First-principles data

r²SCAN+D4 run on PtTe5 [P2/m, No. 10] finished: net magnetic moment μ = 0.00 μB/atom
r2SCAN run on CaMg2PdSi [I4/mmm, No. 139] finished: net magnetic moment μ = 0.00 μB/atom
optB86b-vdW run on PrTe2Se [Cmcm, No. 63] (remark: 4f moments left out) finished: net magnetic moment μ = 0.00 μB/atom
r2SCAN run on Rb3GdV2O8 [P-3m1, No. 164] (remark: the magnetic order is undecided) finished: net magnetic moment μ = 0.50 μB/atom
r²SCAN+rVV10 run on K2BaO2 [P-3m1] finished: net magnetic moment μ = 0.00 μB/atom
r2SCAN run on Os2Al2Si [I4/mmm] finished: net magnetic moment μ = 0.00 μB/atom
r2SCAN run on PuHfNi2 [Amm2, No. 38] finished: net magnetic moment μ = 0.00 μB/atom
PBEsol run on TiRe4OsN2 [P3m1, No. 156] finished: net magnetic moment μ = 0.00 μB/atom
r2SCAN run on Ti2NiPt5 [Pmm2] finished: net magnetic moment μ = 0.00 μB/atom
r2SCAN run on SrTbAl4 [Imm2, No. 44] (remark: 4f moments left out; the magnetic order is undecided) finished: net magnetic moment μ = 0.11 μB/atom
vdW-DF3-opt2 run on PdS6Cl2 [P21/c, No. 14] finished: net magnetic moment μ = 0.00 μB/atom
PBE run on LuZr2Mo6 [P-3m1, No. 164] finished: net magnetic moment μ = 0.00 μB/atom
r2SCAN run on IrInSn [Fddd, No. 70] finished: net magnetic moment μ = 0.00 μB/atom
r2SCAN run on L12 TiRh3 finished: net magnetic moment μ = 0.00 μB/atom
r²SCAN+rVV10 run on Te2At [P4/nmm, No. 129] finished: net magnetic moment μ = 0.00 μB/atom
r2SCAN run on double perovskite Cs2NaTbCl6 (remark: 4f moments left out) finished: net magnetic moment μ = 0.00 μB/atom
r2SCAN run on ThZnSbN [P4/nmm, No. 129] finished: net magnetic moment μ = 0.00 μB/atom
r2SCAN run on calcium hydroxide (Ca(OH)2) [Pnma, No. 62] finished: net magnetic moment μ = 0.00 μB/atom
r²SCAN+U run on Mn2FeTaO6 [R3, No. 146] finished: net magnetic moment μ = 0.00 μB/atom
r²SCAN+rVV10 run on Ca2CuCd2P3 [P-6m2, No. 187] finished: net magnetic moment μ = 0.00 μB/atom
r²SCAN+rVV10 run on LiBiO2 [P-3m1, No. 164] finished: net magnetic moment μ = 0.00 μB/atom
r²SCAN+rVV10 run on MgAl2Te4 [I-4] finished: net magnetic moment μ = 0.00 μB/atom
r²SCAN+rVV10 run on ordered MgTe0.75Se0.25 [P-4m2, No. 115] finished: net magnetic moment μ = 0.00 μB/atom
r²SCAN+rVV10 run on SrInSiH [P-3m1, No. 164] finished: net magnetic moment μ = 0.00 μB/atom